DFT results

Within HSE06, ZrScN$_2$ (space group R$\bar{3}$m, #166) is found to have a calculated band-gap energy of 0.00 eV.